Calculated properties

[r2SCAN+rVV10] FrMgSbTe3 [P21/m]: average partial charge on francium by Bader partitioning = 0.78 e, average partial charge on magnesium by Bader partitioning = 1.59 e, average partial charge on antimony by Bader partitioning = 0.68 e, average partial charge on tellurium by Bader partitioning = -1.02 e
[r2SCAN+rVV10] C20H13BrO5 [P-1]: density-of-states mass of conduction electrons = 7.4 m0, effective conduction band density of states (300 K) = 5e+20 per cm³, energy separation to the next conduction band = 0.20 eV, mh = 7.6 m0, density of states effective mass of holes = 5.7 m0, effective valence band density of states (300 K) = 3.4e+20 per cm³
[DFT (r2SCAN)] MgMnSnS4 [Imma]: 3d-projected electron count per Mn site in the occupied bands = 5.3, Mn 3d-band center vs. EF (occupied states) = -2.95 eV, 5s-projected electron count per Sn site in the occupied bands = 1.2, Sn 5s-band center vs. EF (occupied states) = -9.02 eV, 5p-projected electron count per Sn site in the occupied bands = 2.0, 3p-projected electron count per S site in the occupied bands = 5.0
[DFT (r2SCAN)] Pb2B2O5 [P1]: E(VB) − E(VB−1) = 0.13 eV
[DFT (r2SCAN)] Y4RuGa [C2/c]: unscreened plasma frequency = 2.07 eV, root mean square (RMS) electron velocity on the Fermi surface = 2.31 ×10⁵ m/s, product of resistivity and mean free path = 28.3 ×10⁻¹⁶ Ω m², minimum unscreened plasma frequency = 1.72 eV, largest principal value of ωp = 2.35 eV, ρλ product along the best axis = 22.9 ×10⁻¹⁶ Ω m²
[r2SCAN+U] CuMnAm2O6 [P21/c]: magnitude of the Cu spin magnetic moment with spin-orbit coupling = 0.56 μB, magnitude of the Mn spin magnetic moment with spin-orbit coupling = 2.93 μB, magnitude of the Am spin magnetic moment with spin-orbit coupling = 5.07 μB, net spin moment with SOC = 13.68 μB per formula unit
[r2SCAN+rVV10] Tl8SeI3Cl3 [R-3m]: Bader volume averaged over Tl sites = 34.7 Å3, Bader volume averaged over Se sites = 36.2 Å3, Bader volume averaged over I sites = 48.9 Å3, Bader volume averaged over Cl sites = 31.8 Å3
[r2SCAN+U] Ba7Fe(BO3)6 [R-3]: Bader volume averaged over Ba sites = 24.0 Å3, Bader volume averaged over Fe sites = 7.8 Å3, Bader volume averaged over B sites = 1.7 Å3, Bader volume averaged over O sites = 15.9 Å3